First-principles data

chalcopyrite-type CuPN₂ by AFQMC on cohesion (against r2SCAN) => correction by AFQMC to the cohesive energy 0.02 eV per atom
BiAgCs₂F₆ (#87) by r2SCAN+rVV10 => magnetic moment 0.00 μB per atom
lead sesquioxide (Pb₂O₃) (#167), gap: HSE06, wavelength: 589, thickness: 500 by r2SCAN => calculated Kane energy of the transition across the least direct gap 1.36 eV
V₄B₃C₂ (#63) by PBE => volume 8.7 Å³ per atom